{"formula": "La2OS2", "sg": "Pnma", "xc": "r²SCAN", "elastic stiffness constant C11 [GPa]": 74.4, "elastic stiffness constant C12 [GPa]": 43.3, "elastic stiffness constant C13 [GPa]": 34.9, "elastic stiffness constant C22 [GPa]": 140, "elastic stiffness constant C23 [GPa]": 49.0, "elastic stiffness constant C33 [GPa]": 136}
{"formula": "monoclinic FeOSe", "sg": "P21/c, No. 14", "xc": "r²SCAN", "elastic stiffness constant C46 [GPa]": -2.7}